| crystal | symmetry | case | method | remark | result |
|---|---|---|---|---|---|
| Os_Pt defect in a free-standing 1T-PtS₂ monolayer | - | - | dielectric-dependent range-separated hybrid r²SCAN | such values missed their lab check | transition level above valence band (+1/0) 0.75 eV; transition level below conduction band (+1/0) 2.41 eV; transition level relative to the vacuum level (+1/0) -6.52 eV; transition level above valence band (0/-1) 1.98 eV; transition level below conduction band (0/-1) 1.18 eV; transition level relative to the vacuum level (0/-1) -5.28 eV |
| HZO | P1̄, No. 2 | Ag incorporated on the Hf sublattice (Ag_{Hf}), alloy with an ordered atomic arrangement | hybrid DFT (HSE06) | less sure for a partly filled d or f shell; the host's gap may be too narrow | transition level above valence band (+1/-1) 1.33 eV; transition level below conduction band (+1/-1) 4.12 eV; transition level above valence band (-1/-2) 2.07 eV; transition level below conduction band (-1/-2) 3.38 eV; transition level above valence band (-2/-3) 2.88 eV; transition level below conduction band (-2/-3) 2.56 eV |